cubic LaAlO₃ ([110] axis strained uniaxially by +3%) was studied in DFT-PBE, where its D_calc equals 6.265 g/cc, its mean NN distance equals 2.070 angstrom, its shortest center-to-vertex distance in the Al coordination polyhedron equals 1.891 angstrom, its maximum distance from Al to its first-shell neighbors equals 1.936 angstrom and its mean strain normal to the load axis equals -0.608 %. Experimentally, unstrained LaAlO3 (rhombohedral perovskite, R-3c) has a density of 6.51 g/cm³.
ordered GeS₁.₅Se₀.₅ [P3m1] was studied in PBE+D3(BJ), where its D_calc equals 4.434 g/cc, its mean NN distance equals 2.446 angstrom, its unit-cell edge length a equals 3.455 angstrom, its lattice constant c equals 23.22 angstrom and its average distance from the Ge site to its 6 nearest neighbors equals 2.455 angstrom.
wurtzite LiF was studied in DFT (LDA), where its D_calc equals 2.335 g/cc, its mean NN distance equals 1.817 angstrom, its unit-cell edge length a equals 3.029 angstrom, its lattice constant c equals 4.644 angstrom and its shortest Li–X distance (X any atom) equals 1.817 angstrom. Experimentally, LiF (Fm-3m) has a density of 2.639 g/cm³ (single crystal, 298 K).
Within PBE+D3(BJ), Cl1 I1 Sc2 Te2 [P3m1] is found to have a D_calc of 4.752 g/cc, a mean NN distance of 2.802 angstrom, a unit-cell edge length a of 3.979 angstrom, a lattice constant c of 12.93 angstrom and an average distance from the Sc site to its 6 nearest neighbors of 2.829 angstrom.
Fe2 Ge1 O1 [Cmmm] was studied in DFT-PBEsol, where its D_calc equals 7.236 g/cc, its mean NN distance equals 2.114 angstrom, its unit-cell edge length a equals 4.907 angstrom, its cell length b equals 7.169 angstrom, its lattice constant c equals 2.613 angstrom and its average distance from the Fe site to its 2 nearest neighbors equals 2.005 angstrom.
Al1 Ga1 O6 Sc2 [R3] was studied in DFT-PBEsol, where its D_calc equals 4.548 g/cc, its mean NN distance equals 1.956 angstrom, its unit-cell edge length a equals 5.102 angstrom, its lattice constant c equals 13.73 angstrom and its average distance from the Sc site to its 6 nearest neighbors equals 2.104 angstrom.
Within DFT-PBEsol, Ni2 Pt1 Ru1 Si4 [Pm] is found to have a D_calc of 8.458 g/cc, a mean NN distance of 2.318 angstrom, a unit-cell edge length a of 5.496 angstrom, a cell length b of 3.114 angstrom, a lattice constant c of 6.032 angstrom and a β (conventional cell) of 90.13 deg.
cubic perovskite CsHgF₃ ((001) plane strained biaxially by -1%) was studied in DFT-PBE, where its D_calc equals 6.428 g/cc, its mean NN distance equals 2.513 angstrom, its shortest center-to-vertex distance in the Cs coordination polyhedron equals 3.271 angstrom, its maximum distance from Cs to its first-shell neighbors equals 3.302 angstrom and its εzz (z normal to the (001) plane) equals 0.879 %.
Within DFT-PBEsol, Ca2AsH [P4/mmm] is found to have a D_calc of 3.054 g/cc, a mean NN distance of 2.522 angstrom, a unit-cell edge length a of 4.703 angstrom, a lattice constant c of 3.837 angstrom and an average distance from the Ca site to its 2 nearest neighbors of 2.352 angstrom.
Within DFT-PBEsol, BaZr2O5 [C2/m] is found to have a D_calc of 5.502 g/cc, a mean NN distance of 2.097 angstrom, a unit-cell edge length a of 18.31 angstrom, a cell length b of 4.117 angstrom, a lattice constant c of 9.831 angstrom and a β (conventional cell) of 102.3 deg.
Within DFT-r2SCAN, Ir6GeSi2 [P-6] is found to have a D_calc of 16.51 g/cc, a mean NN distance of 2.407 angstrom, a unit-cell edge length a of 6.299 angstrom, a lattice constant c of 3.754 angstrom and an average distance from the Ir site to its first coordination shell of 2.689 angstrom.
Within DFT-PBE, CdCuAl4O8 [F-43m] (+2% biaxial strain in the (001) plane) is found to have a D_calc of 4.675 g/cc, a mean NN distance of 1.945 angstrom, a shortest center-to-vertex distance in the Cu coordination polyhedron of 2.037 angstrom, a maximum distance from Cu to its first-shell neighbors of 2.037 angstrom and an εzz (z normal to the (001) plane) of -2.920 %.